First-principles data

When BaIrLa2 (R-3m, rhombohedral) (+1% equibiaxial strain in (0001)) is calculated with HSE06, the theoretical energy gap is 0.00 eV.

When Al4Cu5Pt (P3m1, trigonal) (under biaxial strain of -3.6% in the (0001) plane, other dimensions fixed) is calculated with HSE06, the theoretical energy gap is 0.00 eV.

When AsBr2Pb4Sb (I-4m2, tetragonal) is calculated with r²SCAN, the theoretical energy gap is 0.00 eV.

We ran HSE06 on Si2CGe (Pmc21) (-1% biaxial strain in the (100) plane) and found that its theoretical energy gap is 0.00 eV.